* amorphous InGaZnO4, In atom (with a share of the trapped electrons; neighbours O at 2.19, 2.33, 2.37 and 2.40 Å; nearest metal Zn at 2.68 Å; 2.04 Å from the defect) at an O vacancy holding one H (charge -1; as H on metal; the missing O was bonded to 1 In, 1 Ga and 2 Zn; nearest metals Ga at 2.0 Å, In at 2.1 Å, Zn at 2.3 Å, Zn at 2.4 Å and In at 3.6 Å): LAK on r²SCAN geometries (remark: such values missed their lab check, which had only other elements; a learned potential made the glass; it may ionize in a larger cell; metals trap two of the electrons, and in HSE06 such forms are almost never as stable as charge +1) quadrupole coupling C_Q of ¹¹⁵In -331 MHz, field-gradient asymmetry η 0.13